Calculated properties

crystal	space group	functional	remark	result
W₂Se₃Te	P2/m, monoclinic	r2SCAN+D3(BJ)	-	hole effective mass m_h* harmonically averaged over directions 0.949 mₑ
Nb2O5	Pmmn	r2SCAN+rVV10	-	hole effective mass m_h* harmonically averaged over directions 2.113 mₑ
ScGaO₃	C2/c, monoclinic	DFT-PBEsol	-	hole effective mass m_h* harmonically averaged over directions 2.273 mₑ; modulus of rigidity (Hill average) 64.55 GPa; polycrystalline Young's modulus (Hill) 170.8 GPa; Poisson's ratio (Hill) 0.323; polycrystalline longitudinal elastic wave velocity v_l 7.306 km s⁻¹
SrCa₂Te₃	Immm, orthorhombic	DFT-r2SCAN	-	hole effective mass m_h* harmonically averaged over directions 0.362 mₑ
Cu₄Ge₂SeS₅	P1, triclinic	DFT-HSE06	doubtful	hole effective mass m_h* harmonically averaged over directions 0.382 mₑ
CdPSe₂S	C2/m, monoclinic	LDA+SOC	doubtful	hole effective mass m_h* harmonically averaged over directions 0.700 mₑ
SnO₂	P-3m1, trigonal	PBEsol+D3	doubtful	hole effective mass m_h* harmonically averaged over directions 2.315 mₑ
Tl₂TeCl₂Br₄	C2/m, monoclinic	DFT-r2SCAN	-	hole effective mass m_h* harmonically averaged over directions 2.593 mₑ
Tl2HSBr	P21/m	DFT (LDA)	-	hole effective mass m_h* harmonically averaged over directions 0.822 mₑ
MgZn₃Ge₂Si₂O₁₂	P1, triclinic	vdW-DF-C09	doubtful	hole effective mass m_h* harmonically averaged over directions 2.857 mₑ
InAl₅Sb₂As₄	Pm, monoclinic	TPSS	-	hole effective mass m_h* harmonically averaged over directions 0.200 mₑ
Sn₃PbF₁₂	P4/mmm, tetragonal	DFT-r2SCAN	doubtful: the cell's symmetry or starting geometry may have kept it from a lower structure	hole effective mass m_h* harmonically averaged over directions 0.546 mₑ